DFT results

zinc-blende GaP [F-43m], As on Ga's site, charge 0, atom: Ga with 4 P at 2.36 Å, 3.9 Å from the defect by HSE06 ΔSCF on r²SCAN geometries (remark: such values missed their lab check, which had only other elements) => Ga 2p core-level shift relative to the perfect crystal 0.04 eV
amorphous Al2O3 on an amorphous In3GaZn2O8 substrate, Ga atom (bonded to 5 O at 1.85 to 2.01 Å; 1.9 Å from the defect's centre; 0.8 Å into the amorphous In3GaZn2O8 from the interface) at an O vacancy (charge +2; 0.1 Å into the amorphous In3GaZn2O8 from the interface) in a stack by r²SCAN ΔSCF on HSE06 geometries (remark: atoms' shifts narrowly missed their lab check; one small model of the interface; includes a wider rearrangement of the stack; atoms move off their sites) => Ga 2p core-level shift (CLS) referenced to the same atom in the defect-free cell 0.49 eV
amorphous InGaZnO4, nearest metal to an H on metal at an O vacancy holding one H (charge -1; with two electrons trapped on metals) by LAK ΔSCF on r²SCAN geometries (remark: not checked against measurements; a learned potential made the glass; without the cell's charged background, about 0.2 eV higher per unit of positive charge; most sites may ionize in a larger cell; some sites include a lasting rearrangement of the glass; most sites are probably less stable than at charge +1) => average Ga 2p chemical shift at 18 gallium sites from the mean gallium binding energy in the defect-free film -0.18 eV, lowest Ga 2p binding energy shift among 18 Ga sites with respect to the Ga average in the defect-free film -0.51 eV, highest Ga 2p core-level shift among 18 Ga sites, relative to the mean Ga 2p binding energy of the defect-free film 0.26 eV, mean core-level binding-energy shift ΔE_B of Ga 2p (11 sites bonded to 3 O and 1 H, zero at the Ga average of the defect-free film) -0.11 eV, mean core-level binding-energy shift ΔE_B of Ga 2p (6 sites bonded to 4 O and 1 H, zero at the Ga average of the defect-free film) -0.26 eV, average In 3d chemical shift at 13 indium sites from the mean indium binding energy in the defect-free film -0.18 eV
monoclinic Ga2O3, vacant oxygen site, charge 0, on the O site with 3 Ga at 1.84 to 1.94 Å, atom: Ga with 3 O at 1.88 to 1.93 Å and 1 Ga at 2.51 Å, 1.6 Å from the defect by r²SCAN ΔSCF (remark: such values missed their lab check, which had only other elements) => Ga 2p core-level shift relative to the same site in the perfect crystal -0.41 eV, Ga 2p core-level binding energy shift relative to the average over Ga sites in the perfect crystal -0.36 eV, initial-state contribution to the Ga 2p core-level shift relative to the same site in the perfect crystal 0.07 eV, screening contribution to the Ga 2p binding-energy shift with respect to the corresponding site in the pristine crystal -0.48 eV
amorphous In-Ga mixed oxide with a molar In-to-Ga ratio of 1:5, Ga atom (neighbours O at 1.81, 1.82, 1.85 and 1.91 Å; nearest metal Ga at 3.17 Å; 2.41 Å from the defect) at interstitial H (charge +1; as a hydroxyl; nearest metals Ga at 2.3 Å, Ga at 2.4 Å, Ga at 2.5 Å, In at 3.1 Å and In at 3.2 Å) by HSE06 ΔSCF on r²SCAN geometries (remark: not checked against measurements; a learned potential made the glass; without the cell's charged background, about 0.2 eV higher per unit of positive charge) => gallium 2p core-level binding energy minus its mean value in the film without defects -0.01 eV
amorphous In-Ga mixed oxide with a molar In-to-Ga ratio of 1:1, Ga atom (with a share of the trapped electrons; neighbours O at 1.86, 1.90 and 1.99 Å; nearest metal In at 2.55 Å; 1.61 Å from the defect) at an O vacancy (charge 0; the missing O was bonded to 1 In and 2 Ga; nearest metals Ga at 1.6 Å, In at 2.2 Å, Ga at 3.1 Å, Ga at 3.7 Å and In at 3.8 Å) by HSE06 ΔSCF on r²SCAN geometries (remark: not checked against measurements; a learned potential made the glass) => gallium 2p core-level binding energy minus its mean value in the film without defects -0.39 eV
a-InGaZnO (In:Ga:Zn = 4:2:3), Ga atom (neighbours O at 1.84, 1.84, 1.86 and 1.89 Å; nearest metal In at 2.99 Å), quenched structure 1, no defects by HSE06 ΔSCF on r²SCAN geometries (remark: not checked against measurements; a learned potential made the glass) => gallium 2p core-level binding energy minus its mean value in the film without defects 0.13 eV
a-InGaZnO (In:Ga:Zn = 1:1:2), Ga atom (neighbours O at 1.80, 1.82 and 1.86 Å; H at 1.68 Å; nearest metal Zn at 2.88 Å; 1.68 Å from the defect) at an O vacancy holding one H (charge +1; as H on metal; the missing O was bonded to 1 In, 1 Ga and 2 Zn; nearest metals Zn at 1.9 Å, Ga at 1.9 Å, In at 2.2 Å, Zn at 2.4 Å and In at 3.4 Å) by HSE06 ΔSCF on r²SCAN geometries (remark: not checked against measurements; a learned potential made the glass; without the cell's charged background, about 0.2 eV higher per unit of positive charge) => gallium 2p core-level binding energy minus its mean value in the film without defects 0.02 eV
amorphous Ga-Zn oxide (Ga:Zn = 1:2), Ga atom (neighbours O at 1.80, 1.82 and 1.87 Å; H at 1.69 Å; nearest metal Zn at 3.08 Å; 1.69 Å from the defect) at an O vacancy holding two H (charge +2; as one H on metal and a hydroxyl; the missing O was bonded to 2 Ga and 1 Zn; nearest metals Ga at 1.8 Å, Ga at 1.9 Å, Zn at 2.3 Å, Zn at 2.7 Å and Zn at 3.6 Å) by HSE06 ΔSCF on r²SCAN geometries (remark: not checked against measurements; a learned potential made the glass; without the cell's charged background, about 0.2 eV higher per unit of positive charge) => gallium 2p core-level binding energy minus its mean value in the film without defects 1.04 eV
a-InGaZnO (In:Ga:Zn = 1:3:2), Ga atom (neighbours O at 1.81, 1.82 and 1.84 Å; H at 1.72 Å; nearest metal Zn at 2.94 Å; 1.72 Å from the defect) at an O vacancy holding one H (charge +1; as H on metal; the missing O was bonded to 1 In and 2 Ga; nearest metals Ga at 1.9 Å, Ga at 1.9 Å, In at 2.7 Å, Zn at 3.4 Å and In at 3.5 Å) by HSE06 ΔSCF on r²SCAN geometries (remark: not checked against measurements; a learned potential made the glass; without the cell's charged background, about 0.2 eV higher per unit of positive charge) => gallium 2p core-level binding energy minus its mean value in the film without defects 0.53 eV
a-InGaZnO (In:Ga:Zn = 1:1:4), Ga atom (with a share of the trapped electrons; neighbours O at 1.81, 1.87 and 1.88 Å; nearest metal Ga at 2.71 Å; 1.64 Å from the defect) at an O vacancy (charge 0; the missing O was bonded to 2 Ga and 1 Zn; nearest metals Ga at 1.4 Å, Ga at 1.6 Å, Zn at 1.7 Å, Ga at 3.1 Å and Ga at 3.5 Å) by HSE06 ΔSCF on r²SCAN geometries (remark: not checked against measurements; a learned potential made the glass) => gallium 2p core-level binding energy minus its mean value in the film without defects -0.20 eV
amorphous SiO2 on an amorphous InGaZnO4 substrate, Ga atom (bonded to 4 O at 1.81 to 1.88 Å; 0.7 Å into the amorphous InGaZnO4 from the interface) in a stack by r²SCAN ΔSCF on HSE06 geometries (remark: atoms' shifts narrowly missed their lab check; one small model of the interface) => Ga 2p binding energy shift relative to the average inside the amorphous InGaZnO4 0.94 eV
wurtzite GaN [P63mc], defect pair of a vacant nitrogen site and interstitial hydrogen, charge 0, atom: Ga with 1 H at 1.67 Å and 3 N at 1.92 to 1.93 Å, 1.7 Å from the defect by r²SCAN ΔSCF (remark: such values missed their lab check, which had only other elements) => Ga 2p core-level shift relative to the perfect crystal 0.32 eV, Ga 2p BE shift due to initial-state effects, relative to the perfect lattice 0.52 eV, final-state relaxation contribution to the Ga 2p BE shift from the perfect-lattice value -0.20 eV
a-InGaZnO (In:Ga:Zn = 2:2:1), Ga atom (neighbours O at 1.79, 1.82, 1.83 and 1.92 Å; nearest metal Zn at 2.89 Å), quenched structure 2, no defects by r²SCAN ΔSCF (remark: not checked against measurements; a learned potential made the glass) => gallium 2p core-level binding energy minus its mean value in the film without defects -0.11 eV
amorphous In-Ga mixed oxide with a molar In-to-Ga ratio of 1:2, Ga atom (neighbours O at 1.81, 1.85, 1.89 and 1.92 Å; nearest metal Ga at 3.08 Å; 2.67 Å from the defect) at interstitial H (charge +1; as a hydroxyl; nearest metals Ga at 2.5 Å, Ga at 2.6 Å, In at 2.7 Å, Ga at 2.7 Å and In at 2.9 Å) by r²SCAN ΔSCF (remark: not checked against measurements; a learned potential made the glass; includes a lasting rearrangement of the glass; without the cell's charged background, about 0.2 eV higher per unit of positive charge) => gallium 2p core-level binding energy minus its mean value in the film without defects 0.38 eV
a-InGaZnO (In:Ga:Zn = 1:3:6), Ga atom (with a share of the trapped electrons; neighbours O at 1.82, 1.85 and 2.00 Å; nearest metal Ga at 2.53 Å; 1.67 Å from the defect) at an O vacancy (charge 0; the missing O was bonded to 1 In, 2 Ga and 1 Zn; nearest metals Ga at 1.6 Å, Ga at 1.7 Å, Zn at 1.8 Å, In at 2.8 Å and Ga at 3.2 Å) by LAK ΔSCF on r²SCAN geometries (remark: not checked against measurements; a learned potential made the glass) => gallium 2p core-level binding energy minus its mean value in the film without defects -0.15 eV
Al2O3/In0.5Ga0.5As(001) with the substrate ending in a cation plane, Ga atom (bonded to 3 As at 2.39 to 2.42 Å; 3.1 Å from the defect's centre; 6.1 Å into the In0.5Ga0.5As from the interface) at an As vacancy (charge +1; 7.9 Å into the In0.5Ga0.5As from the interface) in a stack by r²SCAN ΔSCF on HSE06 geometries (remark: atoms' shifts narrowly missed their lab check; one small model of the interface; the alloy is an ordered stand-in) => Ga 2p binding energy shift referenced to the average in the interior of defect-free In0.5Ga0.5As 0.62 eV
a-InGaZnO (In:Ga:Zn = 2:3:1), Ga atom (neighbours O at 1.83, 1.89, 1.94 and 2.31 Å; H at 1.61 Å; nearest metal Ga at 2.90 Å; 1.61 Å from the defect) at interstitial H (charge -1; as H on metal; nearest metals Ga at 1.6 Å, Zn at 1.7 Å, Ga at 2.5 Å, Ga at 3.0 Å and In at 3.0 Å) by LAK ΔSCF on r²SCAN geometries (remark: not checked against measurements; a learned potential made the glass; usually not the lowest form at this charge; includes a lasting rearrangement of the glass; without the cell's charged background, about 0.2 eV higher per unit of positive charge) => gallium 2p core-level binding energy minus its mean value in the film without defects -0.44 eV
cubic GaAs, defect pair of oxygen substituting for arsenic and a vacant gallium site, charge -2, atom: Ga with 1 O at 2.00 Å and 3 As at 2.47 to 2.51 Å, 2.0 Å from the defect by PBEsol ΔSCF on r²SCAN geometries (remark: such values missed their lab check, which had only other elements; one k-point can split like atoms by about 0.3 eV) => Ga 2p core-level shift relative to the perfect crystal -0.01 eV
SiO2 on the polar faces of GaN, Ga atom (bonded to 1 H at 1.78 Å and 4 N at 1.98 to 2.02 Å; bonded to the added H; 4.0 Å into the GaN from the interface at the N face (000-1) of GaN) at interstitial H (charge -1; 4.6 Å into the GaN from the interface at the N face (000-1) of GaN) in a stack by r²SCAN ΔSCF on HSE06 geometries (remark: atoms' shifts narrowly missed their lab check; one small model of the interface) => Ga 2p binding energy shift referenced to the average in the interior of defect-free GaN -0.61 eV
amorphous Ga-Zn mixed oxide with a molar Ga-to-Zn ratio of 1:1, Ga atom (neighbours O at 1.77, 1.80 and 1.81 Å; nearest metal Zn at 2.93 Å; 2.48 Å from the defect) at an O vacancy (charge +2; the missing O was bonded to 1 Ga and 3 Zn; nearest metals Ga at 2.5 Å, Zn at 2.6 Å, Zn at 2.7 Å, Zn at 2.8 Å and Ga at 3.6 Å) by HSE06 ΔSCF on r²SCAN geometries (remark: not checked against measurements; a learned potential made the glass; includes a lasting rearrangement of the glass; without the cell's charged background, about 0.2 eV higher per unit of positive charge) => gallium 2p core-level binding energy minus its mean value in the film without defects 1.11 eV
Al0.25Ga0.75N capped with SiO2 on its polar surfaces, Ga atom (bonded to 4 N at 1.92 to 1.95 Å; 1.4 Å into the Al0.25Ga0.75N from the interface at the N face (000-1) of Al0.25Ga0.75N) in a stack by HSE06 ΔSCF (remark: atoms' shifts narrowly missed their lab check; one small model of the interface) => ΔBE(Ga 2p) vs. the Al0.25Ga0.75N interior mean 0.32 eV
a-InGaZnO (In:Ga:Zn = 1:2:1), nearest metal to an H on metal at an O vacancy holding one H (charge -1; with two electrons trapped on metals) by r²SCAN ΔSCF (remark: not checked against measurements; a learned potential made the glass; without the cell's charged background, about 0.2 eV higher per unit of positive charge; some sites may ionize in a larger cell; some sites aren't minima in HSE06; some sites include a lasting rearrangement of the glass; most sites are probably less stable than at charge +1) => average Ga 2p chemical shift at 8 gallium sites from the mean gallium binding energy in the defect-free film -0.30 eV, lowest Ga 2p binding energy shift among 8 Ga sites with respect to the Ga average in the defect-free film -0.60 eV, highest Ga 2p core-level shift among 8 Ga sites, relative to the mean Ga 2p binding energy of the defect-free film -0.09 eV
amorphous Ga-Zn mixed oxide with a molar Ga-to-Zn ratio of 5:1, metal with a share of the trapped electrons at an O vacancy holding one H (charge -1; with two electrons trapped on metals) by HSE06 ΔSCF on r²SCAN geometries (remark: not checked against measurements; a learned potential made the glass; without the cell's charged background, about 0.2 eV higher per unit of positive charge; most sites are probably less stable than at charge +1) => average Ga 2p chemical shift at 12 gallium sites from the mean gallium binding energy in the defect-free film -0.66 eV, lowest Ga 2p binding energy shift among 12 Ga sites with respect to the Ga average in the defect-free film -0.97 eV, highest Ga 2p core-level shift among 12 Ga sites, relative to the mean Ga 2p binding energy of the defect-free film -0.32 eV, average Ga 2p binding energy shift of the 6 Ga atoms coordinated by 3 O, with respect to the Ga average in the defect-free film -0.69 eV, mean core-level binding-energy shift ΔE_B of Ga 2p (4 sites bonded to 3 O and 1 H, zero at the Ga average of the defect-free film) -0.54 eV